Calculated properties

According to PBE0@PBE, the point defect N_{O} (next to 3 Sn) in HfSnO4 in #164 (1 in 16) has a computed electronic gap between occupied and empty levels of 3.059 eV, a net spin magnetic moment per cell of 1 μ_B and a largest on-site spin moment of 0.276 μ_B.
At the PBE+D3 level, the (311) surface of alpha-Sn in Fd-3m (12.0 Å film, hydrogen-capped) shows an electron affinity (EA) of 4.47 eV.
As measured, HgSe (F-43m) has an ionisation energy of 5.8 eV (photoelectric threshold). According to DFT (PBEsol), the (10-10) face of HgSe in #154 (8.7 Å film) has an ionization potential of 5.62 eV.
According to DFT (PBE), a neutral Na vacancy in NaHF2 in I4/mcm (32-atom cell) has a net spin magnetic moment per cell of 1 μ_B and a largest on-site spin moment of 0.071 μ_B.
At the r2SCAN meta-GGA level, the point defect V_{Al}^{×} (site 3 of 3) in Na7Al3O8 in #2 (36-atom cell) shows an average outward displacement of the defect's nearest neighbors of 0.320 Å and a maximum host-atom displacement of 0.802 Å.
According to PET-MAD-S 1.6 (machine-learned potential), ZrNiAl-type YPdAl has a formation enthalpy of -0.92 eV/atom.
At the DFT (PBE) level, the point defect V_{Sn}^{×} (site 1 of 2) in ordered Sn0.75Ge0.25O2 in #65 (24-atom cell, from the pure elements) shows an E_f of 10.90 eV.
According to r2SCAN meta-GGA, the point defect Ge_{Si} in a sheet of SnSiTe (5.56% Ge) (remark: doubtful) has a near-Fermi-level density of states (DOS, window half-width ≈ 0.4 eV) of 0.352 states/eV per atom.
At the r2SCAN meta-GGA level, the point defect Al_{Ga}^{×} (site 5 of 5) in ordered Ga0.625Al0.375N in #156 (48-atom cell, from the pure elements) shows an E_f of -1.97 eV.
At the DFT-LDA level, the (110) face of ordered Hf0.5Ti0.5Se2 in #141 (12.5 Å film) (remark: doubtful: it includes the strain energy of another functional's geometry) shows a surface energy σ of 0.34 J m-2.
At the DFT (PBE) level, the (010) face of TiMo in #65 (4.7 Å film) shows a near-Fermi-level density of states (DOS, window half-width ≈ 0.2 eV) of 1.372 states/eV per atom.
At the r2SCAN meta-GGA level, Sc2Pd3Al3 in #115 shows a near-Fermi-level density of states (DOS, window half-width ≈ 0.4 eV) of 0.646 states/eV per atom.